Computed values

B2GP-PLYP-D3(BJ)//ωB97X-D3(BJ) run on gas-phase ion-pair formation e⁻ + Hf(MeCp)Me(OMe) → Hf(MeCp)Me⁺ + OCH3⁻ + e⁻ (remark: not checked against measurements) finished: thermodynamic energy threshold E_thr at 0 K = 9.72 eV